Ti₃RhCo₅Ir₃ (P2/m, #10)
functional: DFT (LDA)
remark: doubtful: it includes the strain energy of another functional's geometry
energy of mixing from Ti3RhCo8 and Ti3RhIr8 in the P2/m structure: -39.82 meV/atom